Calculations on TaPtTe4 [P2/m] with LDA (remark: doubtful: it includes the strain energy of another functional's geometry) yield a formation energy of -0.15 eV atom⁻¹.
Calculations on ordered Mg0.5Cd0.5Te [Cm] with PBEsol yield a formation energy of -0.60 eV atom⁻¹.
Calculations on Mg5ZnS6 [Cmmm] with PBE yield a formation energy of -1.27 eV atom⁻¹.
Calculations on PtAg3 [Pnnm] with r²SCAN (remark: doubtful: it includes the strain energy of another functional's geometry) yield a formation energy of -0.03 eV atom⁻¹.
Calculations on HfTiV2O8 [Imm2] with LDA yield a formation energy of -3.10 eV atom⁻¹.
With LDA, we obtain for Ge3Si3N8 [Pm] a formation energy of -0.84 eV atom⁻¹.
With SevenNet-0 (machine-learned potential), we obtain for K2TaNbS6 [P4/mmm] a formation energy of -0.94 eV atom⁻¹.
With SCAN, we obtain for LuHf2TaO8 [I-4] (remark: doubtful: it includes the strain energy of another functional's geometry) a formation energy of -3.68 eV atom⁻¹.
With r²SCAN, we obtain for PdAuSn2 [P-3m1] a formation energy of -0.33 eV atom⁻¹.
With PBE, we obtain for Cu2PdSn [F-43m] a formation energy of -0.17 eV atom⁻¹.
Calculations on ordered Sc0.5Al0.5N [Pmmn] with PBE yield a formation energy of -1.48 eV atom⁻¹.
With LDA, we obtain for WMoSe3Te [P3m1] (remark: doubtful: it includes the strain energy of another functional's geometry) a formation energy of -0.51 eV atom⁻¹.
Calculations on PtInAl [F-43m] with LDA yield a formation energy of -0.61 eV atom⁻¹.
Calculations on LaBi3O8 [Cm] with r²SCAN yield a formation energy of -1.61 eV atom⁻¹.
Calculations on TaTiCN [R3m] with SCAN (remark: doubtful: it includes the strain energy of another functional's geometry) yield a formation energy of -1.22 eV atom⁻¹.
Calculations on TiMoC2 [R-3m] with SevenNet-l3i5 (machine-learned potential) yield a formation energy of -0.49 eV atom⁻¹.
With PBE, we obtain for KLiBr3 [R-3c] a formation energy of -1.27 eV atom⁻¹.
With r²SCAN, we obtain for ThPb [R-3m] a formation energy of -0.28 eV atom⁻¹.
Calculations on ZrMoCoSi2 [I-4m2] with MACE-MPA-0 (machine-learned potential) yield a formation energy of -0.49 eV atom⁻¹.
Calculations on cubic HfO2 with revPBE yield a formation energy of -3.29 eV atom⁻¹. Experiment gives HfO2 (phase not stated) a formation enthalpy of -1147.7 kJ/mol.
With MS2, we obtain for MgSnO2 [P4mm] (remark: doubtful: it includes the strain energy of another functional's geometry) a formation energy of -1.92 eV atom⁻¹.
Calculations on ordered InP0.25As0.5Sb0.25 [Aem2] with PBE yield a formation energy of -0.19 eV atom⁻¹.
With MS2, we obtain for NaW2O4 [Fd-3m] (remark: doubtful: it includes the strain energy of another functional's geometry) a formation energy of -1.40 eV atom⁻¹.
Calculations on CaLaNi2O6 [Fm-3m] with r²SCAN (remark: doubtful: it includes the strain energy of another functional's geometry) yield a formation energy of -2.16 eV atom⁻¹.